formula  space group  system  method  density of states N(E) averaged over approximately E_F ± 0.2 eV [states/eV per atom]  energy relative to the unstrained structure [meV atom⁻¹]  σ (uniaxial, tension positive) [GPa]
Ni4Pt2Si3 (nickel platinum silicide)  Amm2, No. 38  +1% uniaxial strain along [010], other dimensions held  DFT (PBE)  0.249  1.046  2.786